Simulation summary

- amorphous Ga-Zn oxide (Ga:Zn = 5:1), Ga atom (bonded to 6 O at 1.92 to 2.01 Å), defect-free, quenched sample 4: LAK on r2SCAN geometries (remark: such values missed their lab check; a learned potential made the glass) ⁷¹Ga quadrupole coupling constant (C_Q) 2.7 MHz